DFT results

Q: What does PBE give for Ba substituting for Sr in SrHfO3 (space group Imma) (1 in 6)?
A: The lattice constant a is 5.845 Å, the lattice constant b is 8.216 Å, the lattice constant c is 5.849 Å, the mean distance from the doped site to its 5 nearest neighbours is 2.773 Å and the change in volume per atom is 1.022 %.

Task: estimate the r2SCAN result for the (010) surface plane of Cd$_2$HgSTe$_2$ (space group Imm2) (4.5 Å film).
Answer: surface energy 0.23 J/m2

Q: What does PBE give for the (001) surface plane of Au$_2$Ni$_3$Sn$_2$ (space group C2/m) (5.0 Å film)?
A: The mean distance to the nearest neighbour is 2.563 Å, the distance between the film's outermost nuclei is 3.439 Å and the shortest distance between two atoms is 2.563 Å.

Q: What does PBE give for Ti$_5$Pd$_3$Si$_8$ (space group Pm)?
A: The formation energy is -0.56 eV/atom.

Task: estimate the PBE result for Al$_2$SbBi (space group I$\bar{4}$2d).
Answer: volume 31.7 Å³/atom

Q: What does BLYP give for a (001)-oriented slab of FeCoNi (about 12 Å thick (on the ordered crystal's own axes), with Pd for the outermost Fe)?
A: The net magnetic moment is 1.31 μB/atom.

Q: What does r2SCAN give for the (110) surface plane of ordered RbCl$_{0.5}$Br$_{0.5}$ (space group P4/mmm) (8.7 Å film)?
A: The ionization energy is 5.62 eV.

Q: What does PBEsol give for v(Li)[0] in LiNO₃ (space group #167) (40-atom supercell, elemental reference states)?
A: The formation energy is 5.13 eV.

Q: What does PBEsol give for Al$_3$InPAs$_2$Sb (space group Amm2)?
A: The density of states within about 0.4 eV of the Fermi level is 0.364 states/eV per atom.

Task: estimate the PBEsol result for the (010) surface of SrVN2 (space group P21/c) (11.0 Å film).
Answer: mean distance to the nearest neighbour 1.962 Å, distance between the film's outermost nuclei 9.635 Å and shortest distance between two atoms 1.706 Å

Task: estimate the PBE+D3(BJ) result for a bromine substitutional on selenium (Br$_\text{Se}$) (site 2 of 4) in WHf$_3$Se$_8$ (space group Pmm2) (1 in 16).
Answer: substitution energy -0.66 eV

Task: estimate the B3LYP result for zircon (ZrSiO$_4$).
Answer: calculated band gap 6.88 eV
Measurements on ZrSiO4 (I41/amd) find a band gap of 6.5 eV (body-centred tetragonal, approximate).